r2SCAN meta-GGA gives the Cd2 Se3 Zn1 (11-20) surface in P3m1 (thickness t = 4.2 Å) an E_vac − E_CBM of 3.60 eV.

r2SCAN+SOC predicts that the ordered Sn0.25Si0.25Ge0.5 (10-10) surface in P-3m1 (14.3 Å thick hydrogen-passivated film) has an E_vac − E_CBM of 3.99 eV.

r2SCAN meta-GGA predicts that the O4 Ta1 Y1 (1 0 0) surface in Pmn21 (thickness t = 8.9 Å) has an E_vac − E_CBM of 1.92 eV.

r2SCAN+rVV10+SOC gives the (11-20) surface of Rb2KRhCl6 in P-3m1 (10.5 Å film) an E_vac − E_CBM of 4.27 eV.